DFT results

We ran LDA (VWN) on ScPd2Al (Fm-3m) (on the lattice of ScPd2Sn) and found that its density of states N(E) averaged over approximately E_F ± 0.2 eV is 0.512 states/eV per atom and its mean magnitude of the group velocity on the Fermi surface is 6.239 10⁵ m/s.
When HfN2Nb (P-6m2, No. 187) is calculated with GGA-PBEsol, the density of states N(E) averaged over approximately E_F ± 0.2 eV is 0.336 states/eV per atom, the mean magnitude of the group velocity on the Fermi surface is 4.710 10⁵ m/s, the Hill-averaged shear modulus G_H is 175.8 GPa, the Hill-averaged Young's modulus is 442.4 GPa, the elastic stiffness constant C11 is 559.5 GPa and the elastic stiffness constant C12 is 189.5 GPa.